CuNi2AsO6 (No. 1) by r2SCAN+U -> principal component of the electric field gradient at the copper site -22.7 ×10²¹ V/m², η_Q(Cu) 0.30, magnitude of e²qQ/h at the Cu site 121 MHz, highest nuclear quadrupole resonance frequency of copper 61.3 MHz, principal component of the electric field gradient at the arsenic site -1.66 ×10²¹ V/m², η_Q(As) 0.33
Ti3Ir2Au (No. 123) by r2SCAN meta-GGA -> shortest Ti–Ir distance 2.65 Å, shortest Ti–Au distance 2.88 Å
HfAu2Zn8 (No. 71) by r2SCAN meta-GGA (remark: metallic, and in good metals electrons carry most of the heat) -> bulk modulus divided by modulus of rigidity 3.09, longitudinal sound velocity v_L 3.64 km/s, transverse speed of sound 1.73 km/s, average elastic wave velocity v_m 1.95 km/s, Θ_D 230 K, minimum lattice thermal conductivity 0.62 W m⁻¹ K⁻¹
Na3Tl3FeBr8 (C2/m) by r2SCAN+U+rVV10 -> shortest Fe–Br distance 2.68 Å, shortest Na–Br distance 2.93 Å, shortest Tl–Br distance 3.27 Å